Simulation summary

According to r2SCAN, Pb2GaNbO6 (Cmc21) has a holes' distance to the next band at their edge of 0.55 eV, an electrons' least distance to the next band, among the states near their edge of 0.39 eV, a holes' least distance to the next band, among the states near their edge of 0.42 eV, a distance from the electrons' edge to the other spin's of 0.00 eV and a distance from the holes' edge to the other spin's of 0.00 eV. According to r²SCAN+rVV10, Li4CuCl5 (Cmmm) has a holes' distance to the next band at their edge of 0.00 eV, an electrons' least distance to the next band, among the states near their edge of 1.03 eV, a holes' least distance to the next band, among the states near their edge of 0.00 eV, a distance from the electrons' edge to the other spin's of 0.00 eV and a distance from the holes' edge to the other spin's of 0.00 eV.